Computed values

| Formula | System | Functional | Sc–Br separation for the bond that undergoes scission in the reaction [Å] | Sc–Br Mayer BO (bond cleaved in the reaction) | Si–Si distance (breaking bond) [Å] | Mayer bond index of the scissile Si–Si bond | Separation of the scandium and silicon atoms between which the reaction forms a bond [Å] | Sc–Si Mayer BO (bond made in the reaction) |
|---|---|---|---|---|---|---|---|---|
| the reactant complex of the gas-phase silylation ScBr3 + Si2H6 → Sc(SiH3)Br2 + SiH3Br | singlet | ωB97X-D3(BJ) | 2.44 | 1.01 | 2.33 | 0.93 | 2.89 | 0.29 |